Computed values

| Crystal | Space group | Functional | Remark | Net magnetic moment [μB per atom] | expt. |
|---|---|---|---|---|---|
| BaCu2SiTe4 | Cc | r2SCAN+rVV10 | - | 0.0 | - |
| Ga3 S4 | Fd-3m, no. 227 | r²SCAN | - | 0.0 | - |
| Cd1 Sb2 Sr1 Zn1 | P3m1, no. 156 | r²SCAN | - | 0.0 | - |
| Ba2 O12 Sr2 Tl1 V3 | R-3m, no. 166 | r²SCAN | - | 0.0 | - |
| I4 Te3 V2 | P-3m1, no. 164 | r2SCAN+D4 | the magnetic order is undecided | 0.7 | - |
| O3 Pt1 Zn1 | R-3, no. 148 | r²SCAN | - | 0.0 | - |
| N1 O1 P1 | I-43m, no. 217 | r²SCAN | - | 0.0 | - |
| W4Mo2O15F3 | P-3m1 | GGA-PBEsol | - | 0.0 | - |
| CaIrO3-type Fe2O3 | - | r2SCAN+U | - | 0.0 | Fe2O3 (γ): saturation moment per atom 0.472 μB (4.2 K) |
| NaY4BiTe4 | R-3m | r²SCAN | - | 0.0 | - |
| Mg3 O8 Zn1 | R-3, no. 148 | r²SCAN | - | 0.0 | - |
| Mn1 P7 Zn1 | P1, no. 1 | r²SCAN | - | 0.0 | - |
| BiAl2S4 | P4/nnc | r2SCAN+rVV10 | - | 0.0 | - |
| Ga3 In1 N4 | Pmn21, no. 31 | r²SCAN | - | 0.0 | - |
| FeTe2 | Pa-3 | r²SCAN | - | 0.0 | - |
| Sn2 Te5 Y5 | I4/mmm, no. 139 | r²SCAN | - | 0.0 | - |